Simulation summary

HSE06 predicts that Mn on Mg's site in MgO [Fm-3m] (in its lowest form at each charge) (remark: not checked against measurements) has a (2+/+) level relative to the valence band maximum of 1.65 eV, a dε(+2/+1)/dP, referenced to the VBM of 2 meV/GPa and a d(EC − ET)/dp, +2/+1 level of 63 meV/GPa. G₀W₀@r2SCAN + r2SCAN relaxation energies gives interstitial Mo in ferroelectric LiNbO3 [R3c] (remark: a lower state may be missing; less sure for a partly filled d or f shell; an unsure finite-size correction; a charge may not be stable; the host's gap is unsure; the guest may have taken a host atom's site; not converged with the cell's size; not checked against measurements) a (6+/5+) level relative to the valence band maximum of 2.62 eV. DD-RSH-CAM gives Ba on C's site in 4H-SiC [P63mc] (on the 2b site with 4 Si neighbours at a mean 1.88 Å) (remark: an unsure finite-size correction; a charge may not be stable) a (5+/4+) level relative to the valence band maximum of 0.64 eV and a (5+/4+) level's depth below the conduction band minimum of 2.69 eV. r²SCAN gives the W_Si defect in zinc-blende SiGe [F-43m] (alloy with ordered site occupancy, spin-only moment 2 μ_B at charge state 0, 1 μ_B at charge state -1) (remark: the same atoms are lower as another defect; the spin is unsure; one charge would lose its carrier to a band; this method missed its lab check) a (0/−) level relative to the valence band maximum of 0.84 eV and a (0/−) level's depth below the conduction band minimum of -0.07 eV.